Simulation summary

At the HSE06 hybrid DFT level, Co_Sn in chalcopyrite cadmium tin diarsenide (I-42d) (1 out of 8) shows a computed electronic gap between occupied and empty levels of 0.000 eV, a total spin magnetic moment of the cell of 1 μB and a highest spin magnetic moment among all atomic sites of 1.997 μB.
At the PET-OMat-S (machine-learned potential) level, Cl substituting for Te (site 2 of 2) in Ta2MoSe4Te2 (P3m1) (1 in 8) (remark: doubtful: it includes the strain energy of another functional's geometry) shows a substitutional energy of -0.2 eV.
At the DFT (PBEsol) level, a pseudobrookite Sc2TiO5(001) slab (10.0 Å slab) shows a computed bandgap energy of 3.5 eV.
According to vdW-DF3-opt1, a LaNiAgSi2(100) slab (P4/nmm) (4.2 Å slab) (remark: doubtful: it includes the strain energy of another functional's geometry) has a surface energy σ of 1.5 J/m².